Computed values

compound	symmetry	case	theory	remark	result
bare GaAs(110)	-	etch step HBr(g) → Br (on 1 Ga) + H (on 1 As) (HBr splitting its H-Br bond, starting over Ga and As), 1.35 nm² cell	HSE06-D3(BJ)//r2SCAN+rVV10	not checked against measurements	adsorption energy E_ads before reaction (negative = exothermic) -0.46 eV; reaction energy ΔEr (product relative to isolated reactants) -1.33 eV; energy of the same dissociation (from the separated reactants to its lowest product found, which may be bonded otherwise than in the equation) -1.56 eV
hydrogen interstitial near the heterointerface of an amorphous HfO2 film on amorphous In3GaZn2O8	-	within amorphous In3GaZn2O8, 6.3 Å off interface 1, attached to 1 O in charge state q = +1, to 2 In in charge state q = -1, electron chemical potential at the VBM of a-In3GaZn2O8, H2 molecules as reference	HISS	one site in one model; its depth differs with its charge; not checked against measurements	formation energy (q = -1) 3.99 eV
NHN* → NH* + N* on TiN(100) (N/Ti-terminated)	-	-	rev-vdW-DF2	a much lower path may exist	breaking N–N bond length in the transition state 1.93 Å; imaginary frequency of the transition state (magnitude, rigid slab) 398 cm⁻¹; q_ads(TS), net Bader charge -1.06 e; zero-point energy correction to the forward activation energy -0.06 eV
non-crystalline InGaZnO4 carrying 6.9 OH per nm² of surface	-	C atom (in C6H18N3Si; bonded to 3 H and N; one of 6 alike) of reacted SiH(NMe2)3 (split into C6H18N3Si (on O) and H (on Ga)), areal coverage of 0.86 per square nanometer	r2SCAN ΔSCF on r2SCAN+rVV10 geometries	not checked against measurements; one small patch, and a learned potential made the glass; the surface is metastable, as it has a lower form; other products may be lower	chemical shift ΔEb of the C 1s core level relative to C with 3 H and one N as bonded neighbours in an isolated HSi(NMe2)3 molecule -0.37 eV; initial-state C 1s CLS (ref.: C bonded to 3 H and N in gas-phase TDMAS, SiH(NMe2)3) 0.49 eV; final-state (screening) part of the C 1s shift (relative to C bonded to 3 H and N in gaseous SiH(NMe2)3) -0.86 eV
O-decorated Mo(110)–bcc Ta(110) coincidence interface	-	area per solute 0.63 nm², surface cell ratio 9:8, relative rotation 19.5°, residual Ta strain 1.1% / 1.1%	DFT-PBEsol	the same calculation in r2SCAN missed its lab check; an idealized interface, with no sites tried inside the Ta; an atom of the conductor has entered the other material	change in Griffith work of interfacial separation per solute atom (Rice-Wang, negative if embrittling), solute on the molybdenum fracture surface -1.68 eV
C6H9N3O2 in an aqueous medium	-	singlet, protonated at amine N and ring N; ligand, in any protonation state: L-histidinate	ωB97M-V/SMD//B3LYP-D4 with no outer waters	-	E_HOMO -8.819 eV; lowest unoccupied MO energy (orbital may be spatially diffuse) 1.035 eV; solvation free energy (continuum model) -175.1 kJ/mol; electric dipole moment 13.22 D
amorphous SiO2 with 4.1 F per nm²	-	ligand transfer F* + SiCl4 → Cl* + SiFCl3, which hands Cl to a top Si atom (originally bonded to 3 O and 1 F), 1.45 nm² cell	RPBE//r2SCAN+rVV10	not checked against measurements; one patch of a glass that a learned potential made	E_ads before reaction (negative = bound) 0.40 eV; energy of reaction between the separated reactants and the separated products 0.06 eV; energy of the adsorbed products relative to the separated reactants, before desorption 1.71 eV; product desorption energy -1.65 eV
SiHF2–GeH3 + H2O (aqueous Si–Ge cleavage, SiGe cluster model)	-	+3 explicit H2O, pure H2O, associative	B3LYP-D4/C-PCM	this method missed its lab check; ωB97M-V's barriers for Ge and SiGe are far above those from measured etch rates	Gibbs free energy rise ΔG (25 °C, between the two barrier-defining points of ωB97M-V) 75.1 kJ/mol
F-terminated rutile SnO2(110) with terminal and bridging fluorine densities of 4.7 and 4.7 nm⁻², respectively	-	etch step *SnF + HCl(g) → *SnF-Cl + H (on 1 F) (HCl splitting its H-Cl bond), simulation cell with a 1.29 nm² cross-section parallel to the surface	rev-vdW-DF2//r2SCAN+rVV10	not checked against measurements; sensitive to the slab's thickness	E_ads before reaction (negative = bound) -0.29 eV
gaseous Al(allyl)Me2	-	name: (allyl)dimethylaluminium	ωB97X-D3(BJ)	-	minimum Al–C distance between central atom and ligand 1.955 Å; center-to-ligand d_max(Al–C) 2.600 Å; bond angle ∠(C–Al–C) 123 deg; smallest C-Al-allyl angle 113 degrees; largest C-Al-allyl angle 116 degrees
atomic fluorine adsorbed on the Al–Sc-terminated (111) surface of Al3Sc	-	fluorine overlayer of 4.6 atoms/nm² (4 per cell), most loosely bound atom at its most stable binding site, others left adsorbed	rev-vdW-DF2	-	height of the fluorine atom over the uppermost atoms of the pristine surface 1.19 Å; shortest F–Al distance 1.82 Å; shortest F–Sc distance 2.16 Å; nearest-neighbor F–F distance between this atom and the rest of the layer 2.54 Å; partial charge on F from Bader analysis -0.89 e
a single Co adatom on one layer of pseudomorphic Ni on Cu(100)	-	-	transition-state theory on r2SCAN+rVV10 with PBEsol's prefactor	not checked against measurements; the added element's arrangement is assumed	surface-diffusion hop rate per path, lowest-barrier direction, 25 °C 0.018 s⁻¹; surface-diffusion hop rate per path, lowest-barrier direction, 100 °C 14 s⁻¹; surface-diffusion hop rate per path, lowest-barrier direction, 250 °C 28000 s⁻¹; surface-diffusion hop rate per path, lowest-barrier direction, 400 °C 1.8e+06 s⁻¹
unsupported (011) nanosheet comprising 8 cationic layers of orthorhombic Pbcn-ZrO2	-	indexing cell 5.0 Å × 5.6 Å × 5.2 Å, H2O uptake of 2 per 38 Å² per side	r2SCAN+rVV10	not checked against measurements; the Pbcn crystal isn't quite a minimum; it may have no barrier to the lower form; only metastable	size of the in-plane polar shift between the cation and anion sublattices in the middle of the film 0.059 Å; mid-film cation–anion polar displacement (out-of-plane magnitude) 0.000 Å
reaction MoCp(CO)2(NO)* → MoCp(CO)2* + NO* on Mo(111)	-	-	rev-vdW-DF2	this method puts whole depositions too far uphill	reaction energy with each species adsorbed separately -0.22 eV
tantalum mononitride	P-6m2	WC structure, under uniaxial compressive stress along [2-1-10]	DFT-r2SCAN	-	relative volume change at 0.8% compressive strain -0.5 %; relative volume change at 2% compressive strain -1.2 %; relative volume change at 4% compressive strain -2.4 %; relative volume change at 6% compressive strain -3.8 %; relative volume change at 8% compressive strain -5.0 %; relative volume change at 10% compressive strain -6.3 %
the aqueous cleavage of the Ga-P bond of Ga(OH)2(H2O)-PH2 (a cluster model of GaP) by HF2⁻	-	3 further explicit waters, etchant at 1 mol/L, a path on which the metal first binds the new group	ωB97M-V/C-PCM//B3LYP-D4	this method missed its lab check; the metal has fewer neighbors than in many solids, so may react far more easily than its film; the metal may hold too few waters; ωB97M-V's barriers on metals are below measured ones	overall free-energy barrier ΔG‡ (25 °C, largest climb from the reactants or any earlier minimum, even an off-pathway one) 85.6 kJ/mol; log₁₀(k_TST/s⁻¹) per bond (25 °C, [etchant] = 1 M) -2.2
hydroxylated monoclinic HfO2(-111), with 2.3 terminal OH and 2.3 bridging OH per nm²	-	gain peak (mostly the O-H stretch of hydrogen-bonded OH bonded to two Hf; the lower in wavenumber of 2 such) in the infrared difference spectrum (after less before, reacting groups only, field normal to the surface, 20 cm-1 line width) of the step O-H* + MoO2Cl2 → O-MoO2Cl* + HCl, 1.3 nm² cell	r2SCAN+rVV10	such values missed their lab check in r2SCAN+rVV10; the product may have lower forms	ω_harm 3248 cm⁻¹
RhCl3(a) → RhCl2(a) + Cl(a) on the Rh(211) facet	-	-	rev-vdW-DF2	it probably has a faster way to split	Rh–Cl distance in the transition state, breaking bond 2.73 Å; imaginary frequency of the transition state (magnitude, rigid slab) 20 cm⁻¹; q_ads(TS), net Bader charge -0.88 e; zero-point energy correction to the forward activation energy -0.01 eV
gaseous TaO(OiPr)2	-	name: diisopropoxooxotantalum	ωB97M-V//ωB97X-D3(BJ)	not checked against measurements	ionization energy (adiabatic) 7.04 eV
gaseous Mg(NH2)⁻	-	singlet, anion of: amidomagnesium	ωB97X-D3(BJ)	-	harmonic wavenumber of normal mode 1 of 6 in order of increasing frequency 219 cm⁻¹; harmonic wavenumber of normal mode 2 of 6 in order of increasing frequency 360 cm⁻¹; harmonic wavenumber of normal mode 3 of 6 in order of increasing frequency 539 cm⁻¹; harmonic wavenumber of normal mode 4 of 6 in order of increasing frequency 1537 cm⁻¹; harmonic wavenumber of normal mode 5 of 6 in order of increasing frequency 3499 cm⁻¹; harmonic wavenumber of normal mode 6 of 6 in order of increasing frequency 3590 cm⁻¹
one added water molecule (whole or as two hydroxyls) in amorphous In-Zn oxide (In:Zn = 1:3)	-	at a site beside a void where it rests at charge 0 as two hydroxyls, with O bonded to Zn at 1.96 Å, Zn at 2.08 Å, Zn at 2.48 Å, and O bonded to Zn at 2.07 Å, In at 2.16 Å, Zn at 2.37 Å	HSE06 (relaxed in HSE06)	a learned potential made the glass; not checked against measurements, and a related check on crystals missed; one site in one model	relative energy of the two-OH form (intact molecule taken as zero) -0.58 eV
titanium-doped tetragonal-phase ZrO2 (P42/nmc), doping level 6.25% of cation sites	-	εxx = εyy = -2% referred to the polar phase's (111) plane, this phase's own lowest-energy orientation, one SQS realization, Zr30Ti2O64	r2SCAN+rVV10	-	Ti effective coordination number 4.1; average bond length of Ti 1.877 Å; Zr effective coordination number 6.5; average bond length of Zr 2.142 Å; O effective coordination number 3.2; average bond length of O 2.122 Å
N DB with two Si back bonds near the Si3N4/(001) Si interface	-	0.4 Å into the Si from interface 1, total charge 0, reaction: N• + H2 → N-H + H	r2SCAN + harmonic transition-state theory	one path at one site in one model; the released atom ends up bonded, not free; the reactants have a lower arrangement; only H's modes are counted; no tunnelling; not checked against measurements	KIE (kH/kD) of the forward reaction at 125 °C 2.1; KIE (kH/kD) of the forward reaction at 400 °C 1.9
Al(acac)I2* → AlI2* + acac* on the Al/Ir-terminated IrAl(110) surface	-	acac: acetylacetonate	harmonic transition-state theory on optB88-vdW//rev-vdW-DF2	the same calculation in rev-vdW-DF2 missed its lab check on barriers; the barrier may be far too high, as the path may not begin at the reactant's lowest pose; DFT didn't follow the whole path	lg(k_fwd/s⁻¹) at 200 °C 3.1; lg(k_fwd/s⁻¹) at 300 °C 4.8; lg(k_fwd/s⁻¹) at 400 °C 6.1; common logarithm of the rate constant of the back reaction in s⁻¹ per site, at 300 °C and unit coverages 10.1; log10 γ at 300 °C, γ = reaction probability per gas-surface collision 0.0
V_O with 2 added H near the a-Al2O3/a-InGaZnO4 interface	-	z = 1.4 Å into amorphous Al2O3, with z = 0 at interface 2	HISS	one site in one model; one charge is only metastable; the same calculation in HSE06 missed its lab check	Fermi level above the amorphous InGaZnO4 VBM at which charge states +2 and 0 have equal formation energy 4.53 eV
aqueous Ge-Si scission with F⁻ as the etching species (Ge(SiH3)(OH)2-SiH3 cluster for SiGe)	-	1 further explicit water, etchant at 1 mol/L, associative path	r2SCAN-D4/SMD//B3LYP-D4	this method missed its lab check; with so few waters the separated reactants lie too high, so the etchant seems too reactive	ΔG of the product complex vs. separated reactants (25 °C) -10.4 kJ/mol
the reaction CH2NH2* → CH2* + NH2* on Al-terminated θ-CuAl2(001)	-	-	harmonic transition-state theory on optB88-vdW//rev-vdW-DF2	the same calculation in rev-vdW-DF2 missed its lab check on barriers	lg(k_fwd/s⁻¹) at 200 °C 1.6; lg(k_fwd/s⁻¹) at 300 °C 3.8; lg(k_fwd/s⁻¹) at 400 °C 5.3; common logarithm of the rate constant of the back reaction in s⁻¹ per site, at 300 °C and unit coverages -8.7
amorphous mixed oxide of indium, gallium and zinc in the atomic proportions 1:2:1	-	O atom (neighbours Ga at 1.85 Å (which has 4 O), Ga at 1.89 Å (4 O), Ga at 1.91 Å (5 O)), defect-free quenched configuration #1, spectral broadening 1 eV, measured ZnO peak used as the energy calibration standard	r2SCAN with half a core hole	such values missed their lab check; a learned potential made the glass	O K-edge absorption threshold (taken at a cross-section of 0.25 Mb) 533.36 eV; E_centroid (O K-edge XAS, 528–548 eV) 539.52 eV; O K-edge absorption peak energy (single peak) 538.6 eV
gas-phase reaction Si(CH3)3(OCH3) + SiH(NH2)3 → SiH(CH3)3 + Si(NH2)3(OCH3)	-	second reactant: a molecular model of a hydride on nitride; surface modeled: silicon nitride	transition-state theory with Eckart tunneling on ωB97M-V//ωB97X-D3(BJ)	not checked against measurements	common logarithm of the limiting high-pressure reaction probability per collision at 100 °C -22.0; common logarithm of the limiting high-pressure reaction probability per collision at 200 °C -18.9; common logarithm of the limiting high-pressure reaction probability per collision at 300 °C -16.8; common logarithm of the limiting high-pressure reaction probability per collision at 400 °C -15.4
rutile-type TiO2–SiO2 superlattice with (110) interfaces	-	3 and 1 cation planes in turn, stress-free, space group Pmma	DFT-PBEsol	not checked against measurements; functionals give different space groups	lowest zone-centre optical mode frequency (48-atom cell, LO–TO splitting neglected) 27 cm⁻¹; highest zone-centre optical phonon frequency in the 48-atom cell without LO-TO splitting 840 cm⁻¹
model native oxide of W: a-WO3, 4.1 OH nm⁻²	-	full inhibitor layer of butanethiol (bound by BuSH + OH* → C4H9S* + H2O), 4.1 molecules per nm² in a 1.46 nm² surface cell	HSE06-D3(BJ)//r2SCAN+rVV10	r2SCAN+rVV10 missed its lab check on layers' densities and losses; one patch of a glass that a learned potential made; the full layer is unfavourable at 200 °C and 100 Pa; this layer may not form	average reaction energy per molecule 0.02 eV; reaction energy for refilling the vacancy left by the most weakly bound molecule 0.11 eV
gaseous PtOBr⁺	-	triplet, cation of: bromooxoplatinum	r2SCAN-D4//ωB97X-D3(BJ)	-	relative electronic energy of the quintet state (triplet = 0) 1.16 eV